First-principles data

Q: What does DFT (PBEsol) give for Mg2AuAg(1 1 0) surface in Fm-3m, cubic (13.9 Å film)?
A: The surface formation energy is 1.0 J m⁻².

Task: estimate the DFT (PBEsol) result for the (001) surface of La5PSb4 in I4/mmm (15.9 Å film).
Answer: surface formation energy 0.6 J m⁻²

Q: What does DFT (PBEsol) give for the (001) surface of FeZn2 in I41/amd (5.4 Å film)?
A: The surface formation energy is 2.0 J m⁻².

Q: What does MS-B86bl give for the (110) surface of W5Cr in C2/m (8.9 Å film) (remark: doubtful: it includes the strain energy of another functional's geometry)?
A: The surface formation energy is 4.0 J m⁻².